Simulation summary

formula  space group  functional  cell volume per atom [Å3/atom]
trigonal CN2Zr3  P-3m1, trigonal  PBEsol  12.1